Formula, Symmetry, System, Method, Remark, Vacuum work function [eV]
TaNb2C2 (tantalum niobium carbide), R-3m, "(11-20) surface plane, thickness t = 4.7 Å", PBEsol, -, 3.7
WPd2Ag, P4/mmm, "(110) surface, 3.9 Å film", r2SCAN+D3(BJ)-ATM, -, 4.7
Hf2ZrNbS8 (hafnium zirconium niobium sulfide), Pm, "two-dimensional crystal, number of layers: 1", rev-vdW-DF2, -, 5.6
Mn3Ge2 (manganese germanide), R-3m, "(10-11) surface plane, thickness t = 12.6 Å", PBEsol, doubtful, 4.7
Cu2Ni3Sn2, Cm, "(010) surface, 9.7 Å film", PBEsol, -, 4.6
Sc4ZrCu5, P4/mmm, "(101) surface, 12.6 Å film", HISS, -, 3.6
TaCoAl2, P4/mmm, "(110) surface, 10.0 Å film", LDA, -, 4.4
La2IrPd intermetallic, Fm-3m, "(110) surface plane, thickness t = 5.0 Å", rev-vdW-DF2, -, 2.8